| Crystal | System | Theory | Remark | net Bader charge per unit area on the bottom TiSi2 layer [e/nm²] | Q_Bader/A of the W [e/nm²] | net Bader charge per area σ_Bader of the upper TiSi2 [e/nm²] |
|---|---|---|---|---|---|---|
| C54 TiSi2(001) / 4 atomic planes of bcc W(110) / C54 TiSi2(001) junction | listed from the bottom up, matched at 4:11:4 surface cells, strained by up to 2.2%, each crystal's close-packed rows turned from the last one's by 13° then 13°, with a the shortest axis and c the longest | r²SCAN | an idealized interface | 0.1 | -0.2 | 0.1 |